First-principles data

| crystal | system | method | remark | initial-state contribution to the In 1s binding energy shift from the average over In atoms in the defect-free film [eV] | In 1s BE shift (initial state only, same atom, defective minus pristine) [eV] |
|---|---|---|---|---|---|
| InGaZnO4 in a low-density amorphous state at 5.24 g/cm³ | In atom (bonded to 5 O; 2.63 Å from the defect) at an O vacancy (charge +2; the missing O was bonded to 1 In and 2 Ga; nearest metals Ga at 1.9 Å, Ga at 2.0 Å, In at 2.6 Å, In at 3.0 Å and Zn at 3.5 Å) | r²SCAN | not checked against measurements; a learned potential made the glass; without the cell's charged background, about 0.2 eV higher per unit of positive charge; with the core hole its sign may differ | 0.38 | 0.31 |